Task: estimate the DFT (r2SCAN) result for Ir₂ScTi in P4/mmm.
Answer: Fermi-level DOS projected onto Sc 3d orbitals (per eV per Sc atom) 0.39, Fermi-level DOS projected onto Ti 3d orbitals (per eV per Ti atom) 0.72 and Fermi-level DOS projected onto Ir 5d orbitals (per eV per Ir atom) 0.24

Task: estimate the r²SCAN+rVV10 result for Pd₃Sb₂Sr₂ in P2₁/c.
Answer: Fermi-level DOS projected onto Sr 4d orbitals (per eV per Sr atom) 0.090, Fermi-level DOS projected onto Pd 4d orbitals (per eV per Pd atom) 0.13, Fermi-level DOS projected onto Sb 5s orbitals (per eV per Sb atom) 0.011 and Fermi-level DOS projected onto Sb 5p orbitals (per eV per Sb atom) 0.21

Task: estimate the DFT (r2SCAN) result for LaPt2Al in P63/mmc.
Answer: Fermi-level DOS projected onto La 5d orbitals (per eV per La atom) 0.54, Fermi-level DOS projected onto La 4f orbitals (per eV per La atom) 0.084, Fermi-level DOS projected onto Pt 5d orbitals (per eV per Pt atom) 0.15 and Fermi-level DOS projected onto Al 3p orbitals (per eV per Al atom) 0.55

Task: estimate the DFT (r2SCAN) result for Ca2YAg2 in P4/mbm.
Answer: Fermi-level DOS projected onto Ca 3d orbitals (per eV per Ca atom) 0.32, Fermi-level DOS projected onto Y 4d orbitals (per eV per Y atom) 1.06 and Fermi-level DOS projected onto Ag 4d orbitals (per eV per Ag atom) 0.025

Task: estimate the DFT (r2SCAN) result for Ge₈Mn₂Nb₉ in Pnma.
Answer: Fermi-level DOS projected onto Nb 4d orbitals (per eV per Nb atom) 0.68, Fermi-level DOS projected onto Mn 3d orbitals (per eV per Mn atom) 0.45, Fermi-level DOS projected onto Ge 4s orbitals (per eV per Ge atom) 0.013 and Fermi-level DOS projected onto Ge 4p orbitals (per eV per Ge atom) 0.10

Task: estimate the DFT (r2SCAN) result for CaGa₃Pd₂ in P6/mmm.
Answer: Fermi-level DOS projected onto Ca 3d orbitals (per eV per Ca atom) 0.34, Fermi-level DOS projected onto Pd 4d orbitals (per eV per Pd atom) 0.18, Fermi-level DOS projected onto Ga 4s orbitals (per eV per Ga atom) 0.061 and Fermi-level DOS projected onto Ga 4p orbitals (per eV per Ga atom) 0.32

Task: estimate the r²SCAN+U result for F₁₂Ni₃Rb₂Rh in R3̄m.
Answer: Fermi-level DOS projected onto Ni 3d orbitals (per eV per Ni atom) 0.24, Fermi-level DOS projected onto Rh 4d orbitals (per eV per Rh atom) 4.54 and Fermi-level DOS projected onto F 2p orbitals (per eV per F atom) 0.23

Task: estimate the DFT (r2SCAN) result for Ga₂IrSr in R3̄m.
Answer: Fermi-level DOS projected onto Sr 4d orbitals (per eV per Sr atom) 0.41, Fermi-level DOS projected onto Ir 5d orbitals (per eV per Ir atom) 0.29, Fermi-level DOS projected onto Ga 4s orbitals (per eV per Ga atom) 0.022 and Fermi-level DOS projected onto Ga 4p orbitals (per eV per Ga atom) 0.31

Task: estimate the DFT (r2SCAN) result for Si₄Yb₅ in Pnma.
Answer: Fermi-level DOS projected onto Yb 5d orbitals (per eV per Yb atom) 0.18, Fermi-level DOS projected onto Yb 4f orbitals (per eV per Yb atom) 3.62 and Fermi-level DOS projected onto Si 3p orbitals (per eV per Si atom) 0.17

Q: What does DFT (r2SCAN) give for TiCuAuAl in F-43m?
A: The Fermi-level DOS projected onto Ti 3d orbitals (per eV per Ti atom) is 1.19, the Fermi-level DOS projected onto Cu 3d orbitals (per eV per Cu atom) is 0.054, the Fermi-level DOS projected onto Au 5d orbitals (per eV per Au atom) is 0.13 and the Fermi-level DOS projected onto Al 3p orbitals (per eV per Al atom) is 0.20.

Task: estimate the DFT (r2SCAN) result for Sc2Ni5GaB2 in P4/mbm.
Answer: Fermi-level DOS projected onto Sc 3d orbitals (per eV per Sc atom) 0.61, Fermi-level DOS projected onto Ni 3d orbitals (per eV per Ni atom) 0.60, Fermi-level DOS projected onto Ga 4s orbitals (per eV per Ga atom) 0.050, Fermi-level DOS projected onto Ga 4p orbitals (per eV per Ga atom) 0.24 and Fermi-level DOS projected onto B 2p orbitals (per eV per B atom) 0.37

Task: estimate the DFT (r2SCAN) result for CaRuGa5 in P4/mmm.
Answer: Fermi-level DOS projected onto Ca 3d orbitals (per eV per Ca atom) 0.36, Fermi-level DOS projected onto Ru 4d orbitals (per eV per Ru atom) 0.83, Fermi-level DOS projected onto Ga 4s orbitals (per eV per Ga atom) 0.057 and Fermi-level DOS projected onto Ga 4p orbitals (per eV per Ga atom) 0.28

Task: estimate the r²SCAN+rVV10 result for Ag₂AlMnTe₄ in I4̄.
Answer: Fermi-level DOS projected onto Ag 4d orbitals (per eV per Ag atom) 0.18, Fermi-level DOS projected onto Mn 3d orbitals (per eV per Mn atom) 0.21, Fermi-level DOS projected onto Al 3p orbitals (per eV per Al atom) 0.034, Fermi-level DOS projected onto Te 5s orbitals (per eV per Te atom) 0.004 and Fermi-level DOS projected onto Te 5p orbitals (per eV per Te atom) 0.59

Task: estimate the DFT (r2SCAN) result for Ba2Pt4InGe3 in P-4m2.
Answer: Fermi-level DOS projected onto Ba 5d orbitals (per eV per Ba atom) 0.57, Fermi-level DOS projected onto Pt 5d orbitals (per eV per Pt atom) 0.35, Fermi-level DOS projected onto In 5s orbitals (per eV per In atom) 0.049, Fermi-level DOS projected onto In 5p orbitals (per eV per In atom) 0.68, Fermi-level DOS projected onto Ge 4s orbitals (per eV per Ge atom) 0.064 and Fermi-level DOS projected onto Ge 4p orbitals (per eV per Ge atom) 0.61

Task: estimate the DFT (r2SCAN) result for Ca₂Cu₃NiSn₄ in P4̄m2.
Answer: Fermi-level DOS projected onto Ca 3d orbitals (per eV per Ca atom) 0.36, Fermi-level DOS projected onto Ni 3d orbitals (per eV per Ni atom) 0.72, Fermi-level DOS projected onto Cu 3d orbitals (per eV per Cu atom) 0.11, Fermi-level DOS projected onto Sn 5s orbitals (per eV per Sn atom) 0.070 and Fermi-level DOS projected onto Sn 5p orbitals (per eV per Sn atom) 0.46

Q: What does DFT (r2SCAN) give for BaNi₅Sn₂ in Immm?
A: The Fermi-level DOS projected onto Ba 5d orbitals (per eV per Ba atom) is 0.53, the Fermi-level DOS projected onto Ni 3d orbitals (per eV per Ni atom) is 0.99, the Fermi-level DOS projected onto Sn 5s orbitals (per eV per Sn atom) is 0.057 and the Fermi-level DOS projected onto Sn 5p orbitals (per eV per Sn atom) is 0.60.